DFT results

The Y_Hf–H_i pair in monoclinic hafnium oxide (net spin moment: 0 μB for charge 0, 1 μB for charge -1) was studied in HSE (remark: one charge is never the lowest (negative U); the host also self-traps holes; such values missed their lab check), where its free-to-bound emission linewidth at 0 K (hole capture in charge state -1) equals 0.54 eV. An ordered alloy with Te substituting for 1 of 8 N atoms in AlN (aluminum nitride) in P6_3mc (WZ structure, P3m1 Al8N7Te cell, charge state q = 0) was studied in GGA-PBEsol, where its average lattice parameter a referred to the host unit cell equals 3.257 Å and its average c-axis length normalized to the host unit cell equals 5.274 Å. A Li_Hf center in Hf (hafnium) in P6_3/mmc was studied in r²SCAN (remark: not checked against measurements), where its dissolution energy of Li, referenced to bulk Li equals 0.90 eV. Ba- and W-codoped o-ZrO2 (Pca2₁), Ba at 3.12% and W at 3.12% of the cation sublattice (cell and ions relaxed to zero stress, single Zr30BaWO64 SQS cell) was studied in DFT-LDA, where its mean static dielectric constant at fixed strain equals 26.6, its long-axis (a) static dielectric constant, strain-clamped equals 22.8, its b-axis static k value at fixed strain equals 29.4 and its polar-axis (c) static dielectric constant, strain-clamped equals 27.6. Within PBEsol ΔSCF on r²SCAN+rVV10 geometries, a surface Ge atom (bonded to H, Si and Ge, and to Si of the adsorbate; 1.5 Å below the adsorbate-free surface's top heavy atom) beside reacted SiH2I2 (split into H2ISi (on Ge) and I (on Si)) on (OH + H)/Si0.5Ge0.5(100) (Si–OH and Ge–H on each dimer, alternate sides of the row) (coverage 0.82 × 10¹⁴ cm⁻²) (remark: its lab check passed, but had no case like this; one random arrangement of the alloy; a 3p hole stands in for the 3d one; other products may be lower) is found to have a Ge 3d5/2 binding energy (referenced to the vacuum level of the adsorbate-free surface, calibrated to one measured line) of 33.62 eV and a Ge 3d5/2 relative binding energy (substrate line set to zero) of 0.25 eV. Ge hopping between interstitial positions in WC (tungsten carbide) in P-6m2 was studied in RPBE on r²SCAN geometries (remark: not checked against measurements), where its activation energy for migration within the (001) plane equals 1.46 eV, its Em (3D), upper bound equals 4.81 eV, its dissolution energy of Ge at the rate-limiting saddle point (reference: bulk germanium) equals 10.30 eV, its energy of the true interstitial relative to the lowest-energy configuration, in which it occupies a host site equals 0.28 eV and its diffusion barrier between interstitial sites, excluding paths that rest on a host atom's site equals 4.41 eV. Si3Ge (P-4m2) with N on 1.04% of the Si sites (3.8×10²⁰ cm⁻³) (ordered alloy, periodic array of neutral dopants, site beside 4 Si, at the undoped r2SCAN lattice, site symmetry m, no spin-orbit coupling) was studied in LAK on r²SCAN geometries (remark: not checked against measurements; another form is close in energy, and other methods may prefer it; other states lie between the host-like edges), where its theoretical change in the gap between the host-like VBM and CBM on doping equals 0.012 eV. the reaction Al(N(CH3)2)Cl* → AlCl* + N(CH3)2* on Al-terminated D023-ZrAl3(110) was studied in harmonic transition-state theory on RPBE//rev-vdW-DF2, where its log10 k_fwd (s⁻¹) at 200 °C equals 5.4, its log10 k_fwd (s⁻¹) at 300 °C equals 6.9, its log10 k_fwd (s⁻¹) at 400 °C equals 7.9 and its log10 of the reverse rate coefficient in s⁻¹ per surface site at 300 °C, for unit coverages of the reacting species equals 7.0.